| crystal | space group | system | functional | Seebeck coefficient S at T = 900 K and doping concentration 1e+18 cm⁻³ [μV/K] | Seebeck coefficient S at T = 900 K and doping concentration 1e+19 cm⁻³ [μV/K] | Seebeck coefficient S at T = 900 K and doping concentration 1e+20 cm⁻³ [μV/K] | Seebeck coefficient S at T = 900 K and doping concentration 1e+21 cm⁻³ [μV/K] |
|---|---|---|---|---|---|---|---|
| CaY2F8 | Fmm2 | electrons | HSE06 + SOC | -574 | -377 | -190 | -58 |